First-principles data

DD-RSH-CAM run on α-GeTe (R3m), interstitial Pt (remark: a lower state may be missing; a further charge may be stable; this method missed its lab check) finished: single stable charge state of the dopant = 0.00 e
HSE06 run on CuAu-ordered Ga0.5Al0.5As (#115), substitutional phosphorus impurity at the arsenic site, an ordered alloy finished: single stable charge state of the dopant = 0.00 e
HSE06 run on InSb, interstitial oxygen atom (remark: a further charge may be stable; a lower state may be missing; this method missed its lab check) finished: single stable charge state of the dopant = 0.00 e
HSE06 run on alpha-SnO (#129), substitutional germanium impurity at the tin site (remark: this method missed its lab check) finished: single stable charge state of the dopant = 0.00 e
DD-RSH-CAM run on GaSb, substitutional arsenic impurity at the antimony site finished: single stable charge state of the dopant = 0.00 e
HSE06 run on GaAl7N8 (Cm), interstitial Na, an ordered alloy (remark: the carriers may be the host's own; a lower state may be missing; a further charge may be stable; this method missed its lab check) finished: single stable charge state of the dopant = 1 e
r2SCAN with HSE06 band edges run on GaAs, interstitial argon atom (remark: a lower state may be missing) finished: single stable charge state of the dopant = 0.00 e
r2SCAN with HSE06 band edges run on tetragonal PbTiO3 (P4mm), Al on Ti's site (remark: a further charge may be stable; this method missed its lab check) finished: single stable charge state of the dopant = -1 e
r2SCAN with HSE06 band edges run on GeSi3 (P-4m2), interstitial W, an ordered alloy (remark: a lower state may be missing; a further charge may be stable; this method missed its lab check) finished: single stable charge state of the dopant = 0.00 e
DD-RSH-CAM run on zinc-blende AlAs (F-43m), In on Al's site finished: single stable charge state of the dopant = 0.00 e
r2SCAN with HSE06 band edges run on Si, ruthenium on a lattice site (remark: a further charge may be stable) finished: single stable charge state of the dopant = 0.00 e
HSE06 run on rutile SnO2, substitutional lead impurity at the tin site (remark: a further charge may be stable) finished: single stable charge state of the dopant = 0.00 e
r2SCAN+rVV10 with HSE06 band edges run on 2H-WS2, substitutional oxygen impurity at the sulfur site finished: single stable charge state of the dopant = 0.00 e
r2SCAN with HSE06 band edges run on B-Nb2O5 (#15), substitutional antimony impurity at the niobium site (remark: a further charge may be stable) finished: single stable charge state of the dopant = 0.00 e
HSE06 run on trigonal Te (P3121), interstitial O (remark: a further charge may be stable; a lower state may be missing; this method missed its lab check) finished: single stable charge state of the dopant = 0.00 e
DD-RSH-CAM run on zinc-blende BP (F-43m), Ga on B's site finished: single stable charge state of the dopant = 0.00 e